First-principles data

NbPSe (space group Immm) by r2SCAN → field gradient Vzz (Se) -10.4 ×10²¹ V/m², field gradient's asymmetry (Se) 0.31
CaAu4ZnIn2 (space group R-3m) by r2SCAN → field gradient Vzz (Ca) 0.42 ×10²¹ V/m², field gradient's asymmetry (Ca) 0.00, quadrupole coupling size (Ca) 0.410 MHz, highest NQR line (Ca) 0.088 MHz, field gradient Vzz (Zn) 2.89 ×10²¹ V/m², field gradient's asymmetry (Zn) 0.00
tetragonal Ga4 Hf2 Y1 (space group I4/mmm) by r2SCAN → field gradient Vzz (Y) 9.33 ×10²¹ V/m², field gradient's asymmetry (Y) 0.00, field gradient Vzz (Hf) -15.0 ×10²¹ V/m², field gradient's asymmetry (Hf) 0.00, quadrupole coupling size (Hf) 1219 MHz, highest NQR line (Hf) 261 MHz
TaCoGa (space group P-6m2) by r2SCAN → field gradient Vzz (Ta) -29.3 ×10²¹ V/m², field gradient's asymmetry (Ta) 0.00, quadrupole coupling size (Ta) 2246 MHz, highest NQR line (Ta) 481 MHz, field gradient Vzz (Co) 6.93 ×10²¹ V/m², field gradient's asymmetry (Co) 0.08
C6H12O14P2Zn (space group P-1) by r2SCAN+rVV10 → field gradient Vzz (Zn) 2.84 ×10²¹ V/m², field gradient's asymmetry (Zn) 0.21, quadrupole coupling size (Zn) 8.39 MHz, highest NQR line (Zn) 2.49 MHz, field gradient Vzz (P) -5.28 ×10²¹ V/m², field gradient's asymmetry (P) 0.92
ZrNbC2 (space group R-3m) by r2SCAN → field gradient Vzz (Zr) 1.14 ×10²¹ V/m², field gradient's asymmetry (Zr) 0.00, quadrupole coupling size (Zr) 4.85 MHz, highest NQR line (Zr) 1.45 MHz, field gradient Vzz (Nb) -2.36 ×10²¹ V/m², field gradient's asymmetry (Nb) 0.00
Sr2Rh4InGa3 (space group P-4m2) by r2SCAN → field gradient Vzz (Sr) 0.50 ×10²¹ V/m², field gradient's asymmetry (Sr) 0.12, quadrupole coupling size (Sr) 3.66 MHz, highest NQR line (Sr) 0.608 MHz, field gradient Vzz (In) -2.19 ×10²¹ V/m², field gradient's asymmetry (In) 0.00
NaSeO2Br (space group P21/m) by r2SCAN → field gradient Vzz (Br) 4.07 ×10²¹ V/m², field gradient's asymmetry (Br) 0.46, quadrupole coupling size (Br) 30.4 MHz, highest NQR line (Br) 15.7 MHz
rhombohedral Co2 Pd1 Sn4 (space group R-3m) by r2SCAN → field gradient Vzz (Co) -2.84 ×10²¹ V/m², field gradient's asymmetry (Co) 0.03, quadrupole coupling size (Co) 28.9 MHz, highest NQR line (Co) 6.18 MHz, field gradient Vzz (Pd) -11.1 ×10²¹ V/m², field gradient's asymmetry (Pd) 0.01
orthorhombic Cs1 F8 Hg2 (space group Immm) by r2SCAN → field gradient Vzz (Cs) 4.11 ×10²¹ V/m², field gradient's asymmetry (Cs) 0.03, quadrupole coupling size (Cs) 0.341 MHz, highest NQR line (Cs) 0.073 MHz
orthorhombic Y1 Zr2 (space group Cmcm) by r2SCAN → field gradient Vzz (Y) -4.88 ×10²¹ V/m², field gradient's asymmetry (Y) 0.96, field gradient Vzz (Zr) 3.26 ×10²¹ V/m², field gradient's asymmetry (Zr) 0.44, quadrupole coupling size (Zr) 13.9 MHz, highest NQR line (Zr) 4.02 MHz
hexagonal C2 Cu1 Hf4 In1 (space group P-6m2) by r2SCAN → field gradient Vzz (Cu) -5.26 ×10²¹ V/m², field gradient's asymmetry (Cu) 0.00, quadrupole coupling size (Cu) 28.0 MHz, highest NQR line (Cu) 14.0 MHz, field gradient Vzz (In) -24.7 ×10²¹ V/m², field gradient's asymmetry (In) 0.00